formula & symmetry & functional & result \\
\hline
ScIrGa$_2$ & P2$_1$/m, #11 & DFT (r2SCAN) & iridium electric field gradient (V$_{zz}$) 13.0 ×10²¹ V/m²; electric field gradient asymmetry η at the iridium nucleus 0.32 \\
Ti2Fe2Ir2GaAl & P-4m2 & DFT (r2SCAN) & iridium electric field gradient (V$_{zz}$) -1.31 ×10²¹ V/m²; electric field gradient asymmetry η at the iridium nucleus 0.87; Ir quadrupolar coupling constant C$_Q$ (absolute value) 25.8 MHz; highest zero-field quadrupole resonance frequency of the Ir nuclei 14.4 MHz \\